gallium nitride GaN, nearest-neighbor v_Ga–In_Ga pair, charge 0, spin 3/2, about Cs symmetry, nucleus: N with 3 Ga at 1.94 Å, with the most spin by r²SCAN on HSE06 geometries (remark: in a test radical the isotropic part was over 25% off the all-electron value) → isotropic ¹⁴N hfcc 19.1 MHz, dipolar hyperfine coupling T of ¹⁴N (A∥ = A_iso + 2T) 11.8 MHz
aluminum nitride AlN, nearest-neighbor Mg_Al–B_Al pair, charge +1, spin 1, about Cs symmetry, nucleus: N with 3 Al at 1.89 to 1.92 Å, with the most spin by r²SCAN on HSE06 geometries (remark: in a test radical the isotropic part was over 25% off the all-electron value) → isotropic ¹⁴N hfcc 23.9 MHz, dipolar hyperfine coupling T of ¹⁴N (A∥ = A_iso + 2T) 18.2 MHz